Calculated properties

r²SCAN+rVV10 run on vacuum-separated Hf₀.₅Zr₀.₅O₂ (1̄11) slab containing 6 cation layers and constructed from the monoclinic structure (space group P21/c), Hf and Zr in alternate planes, bare, doped with 1 Zn for Hf and 1 O vacancy per 44 Å² cell, dopants in the second cation layer (remark: this method missed its lab check) finished: ΔE_seg from the slab center, negative if favorable = -0.555 eV per Zn